First-principles data

In2 Se3 Ti1 [P2$_1$/m] was studied in r2SCAN+rVV10, where its average volume per atom equals 25 Å3/atom. Within DFT-HSE06, O7 Si2 Ti2 [C2/m] (on the lattice of Sc2Si2O7) (remark: doubtful) is found to have a theoretical E$_g$ of 2.5 eV. Within DFT-r2SCAN, Ti5Ni6Cu [Immm] is found to have a formation enthalpy of -0.3 eV per atom. Within DFT-HSE06, PbFe4As10O22 [P-1] (+0.5% biaxial strain in the (001) plane) (remark: not the ground state) is found to have a maximum site-projected spin moment of 4.205 μ_B. Within DFT-PBEsol, C4 Mo1 Si2 Ta1 [P3m1] (P3m1 order with 10% unlike pairs) is found to have an average volume per atom of 12 Å3/atom. CuAu-ordered Ga2PAs [P-4m2] (+2% biaxial strain in the (001) plane, other dimensions held) was studied in DFT-PBEsol, where its average nearest-neighbor distance equals 2.420 Å, its shortest center-to-vertex distance in the As coordination polyhedron equals 2.463 Å and its distance from As to its farthest first-shell neighbor equals 2.463 Å. Ir1 O6 Ta2 [P$\bar{3}$m1] (on the lattice of Ru2IrO6) was studied in PBEsol+U, where its near-Fermi-level density of states (DOS, window half-width ≈ 0.2 eV) equals 0.615 states/eV per atom. Within rev-vdW-DF2, S3 Se1 Sn1 W1 [Pm] is found to have a near-Fermi-level density of states (DOS, window half-width ≈ 0.2 eV) of 0.222 states/eV per atom.